[HISS] (010) Sc2S3 surface (Fddd), slab thickness = 10.3 Å: E_vac − E_CBM = 3.88 eV
[HSEsol] ZrNa2Cl6 (R-3), atomically thin sheet, 2 ML: E_vac − E_CBM = 4.00 eV
[HSEsol] SrH2S2 (P-3m1), atomically thin sheet, 1L nanosheet: E_vac − E_CBM = 1.09 eV
[DFT-LDA] (110) Ga2SiSe surface (I-42d), slab thickness = 4.0 Å: E_vac − E_CBM = 4.18 eV